Simulation summary

amorphous InGaZnO₄ with a low mass density of 4.75 g cm⁻³, O atom (of a hydroxyl; neighbours In at 2.13 Å (which has 5 O), In at 2.14 Å (6 O); H at 0.965 Å; 0.96 Å from the defect) at interstitial H (charge +1; as a hydroxyl; nearest metals In at 2.6 Å, In at 2.7 Å, Zn at 3.0 Å, Zn at 3.6 Å and Zn at 3.8 Å); HSE06 on r2SCAN geometries (remark: such values missed their lab check; a learned potential made the glass); ¹⁷O quadrupole coupling constant (C_Q) -6.86 MHz; quadrupolar asymmetry parameter ηQ 0.87